Calculated properties

formula & system & theory & remark & result \\
\hline
La2Hf2O7 in the amorphous state & reaction La-O + NH3 → La-NH2 + H-O of one molecule with one La-O bond, one representative site: d(La–O) = 2.55 Å, attacked La neighbors 8 O, leaving O neighbors 1 Hf + 3 La, ∠La–O–X = 101°, 111°, 115° from this bond & r2SCAN+rVV10 & this method missed its lab check on reaction energies; a learned potential made the glass; other bonds change too; the search is unsure in glasses with a metal; the attacked bond doesn't fully break; includes a lasting rearrangement of the glass & net reaction energy E_rxn (reference: molecule in vacuum and empty glass matrix, negative values favorable) 1.21 eV \\
HCOOH* → HCOO* + H* on Ru(0001) with 1.3 2,3-dimethylbutadiene molecules per nm² preadsorbed & 1.59 nm² cell, dmbd: 2,3-dimethylbutadiene & rev-vdW-DF2 & not checked against measurements & ΔrE for separately adsorbed species -1.15 eV \\
amorphous SiO2 with 4.1 OH per nm² & reaction O-H* + O-SiHMe(OEt)* → (O)2SiHMe* + EtOH (later ligand exchange; following O-H* + SiHMe(OEt)2 → O-SiHMe(OEt)* + EtOH; the grafted Si is bonded to one O of the surface), 1.45 nm² cell & r2SCAN+rVV10 & not checked against measurements; one patch of a glass that a learned potential made; the reference surface relaxed to a lower form & energy of the separated products relative to the initial state 0.89 eV; E_adsorbed products − E_reactants, before desorption 0.44 eV; energy cost of releasing the product molecule from the surface into the gas phase 0.45 eV \\
reaction Ti(N(CH3)2)Cl2* → TiCl2* + N(CH3)2* on Si-terminated C49-TiSi2(021) (axes a < c < b) & - & r2SCAN+rVV10//rev-vdW-DF2 & this method puts whole depositions too far uphill & ΔrE for separately adsorbed species -0.47 eV \\
α-Al2O3(0001) bearing 15.3 bridging OH per nm² (hydroxylated) & reaction O-H* + Al2Cl6 → O-Al2Cl5* + HCl (first ligand exchange), simulation cell of area 1.37 nm² & HSE06-D3(BJ)//r2SCAN+rVV10 & not checked against measurements; other bonds change too & reaction energy from separated reactants to separated products -2.32 eV; reaction energy ΔEr before product desorption, referenced to the separated reactants -3.01 eV; energy cost of releasing the product molecule from the surface into the gas phase 0.69 eV \\
otherwise clean Si(001)-2×1, with its top layer of Ge & reaction SiHCl2* → SiHCl* + Cl* (decomposition of an adsorbed fragment; the group's Cl moves to a surface Ge atom that is three or more bonds from its site, and its Si atom bonds to a surface Ge atom that is two bonds from its site) at the two atoms of one dimer (Ge-SiHCl2 and Ge-H), 2.36 nm² cell & rev-vdW-DF2//r2SCAN+rVV10 & not checked against measurements; the reference surface relaxed to a lower form & reaction energy, E(products) − E(reactants) 0.44 eV; E_rxn to the product, at the best site located 0.09 eV \\
the reaction Si2Cl6* → 2 SiCl3* on Co/Si-terminated CoSi2(110) & - & r2SCAN+rVV10//rev-vdW-DF2 & not checked against measurements & ΔrE for separately adsorbed species -1.75 eV \\
the reaction Co(PF3)3* → Co(PF3)2* + PF3* on Co(0001) & - & optB88-vdW//rev-vdW-DF2 & this method puts whole depositions too far uphill; a bond is so stretched that an adsorbate may be little more than its pieces; a ligand is bound by another atom than usual & ΔrE for separately adsorbed species -0.18 eV \\
clean Ge(001)-(2×1) apart from the reaction site & reaction Br* + H* → HBr(g) (recombinative desorption) at facing atoms of two dimer rows (Ge-Br and Ge-H), surface supercell of 2.56 nm² & RPBE//r2SCAN+rVV10 & not checked against measurements & reaction energy including product desorption 1.15 eV \\
isomerization of adsorbed cyclo[C(CF3)CHC(CF3)OSiO] to adsorbed SiOC(CF3)(CHC(CF3)(O)) on the (111) facet of Cu & - & rev-vdW-DF2 & not checked against measurements & ΔrE for separately adsorbed species 0.92 eV \\
reaction TiCl4* + SiH3* → TiCl3* + SiH3Cl* on the Si/Ti-terminated Ti5Si3(0001) surface & - & r2SCAN+rVV10//rev-vdW-DF2 & this method puts whole depositions too far uphill; run without spin, with rev-vdW-DF2's change with spin added; the program warned about an electronic state & ΔrE for separately adsorbed species -0.81 eV \\
bare Si(100), with buckled dimers (p(2×2)) & reaction AlMe2* → AlMe* + Me* (further dissociation; following AlMe3 → AlMe2* + Me*; the grafted Al is bonded to two Si of the surface), 1.18 nm² cell & r2SCAN+rVV10 & not checked against measurements & energy of reaction -0.82 eV; reaction energy (to the product, at the best site found) -1.24 eV \\